Calculated properties

Ge (germanium) (space group Fd-3m, cubic), Pd on Ge's site at the 30° Shockley partial, Burgers vector 1/6⟨112⟩, line along ⟨110⟩, glide plane (111), core structure: glide set, with its core atoms paired along the line, one defect per 16.1 Å of line by r2SCAN meta-GGA -> Pd nearest-neighbour distance at the dislocation core (q = -1) 2.42 Å, Löwdin atomic charge of Pd at the dislocation core (defect charge state -1) 0.37 e, m_Hirshfeld(Pd) at the dislocation core, q = -1 0.13 μB, distance from the dislocation core center to the most stable site, q = -1 2.1 Å, Voronoi excess volume, before segregation, of its most favourable core site at charge -1 8.5 %